Compound, Space group, Case, Method, Result
FeCr4, "C2/m, monoclinic", -, PBEsol+DMFT, theoretical electronic band gap 0.00 eV
MgBaS2, "Pnma, orthorhombic", "(001) slab, film thickness 6.9 Å", HSE, mean distance to the closest neighbouring atom 2.552 Å; slab thickness between the outermost nuclei 5.583 Å; shortest interatomic distance 2.366 Å